First-principles data

We ran rev-vdW-DF2 on CO adsorbed on Ru(0001) already carrying 11.8 O adatoms per square nanometre (1.02 nm² surface supercell) and found that its d_min(C–Ru), adsorbate C to surface Ru is 1.92 Å and its internal C-O bond length of the adsorbate is 1.15 Å.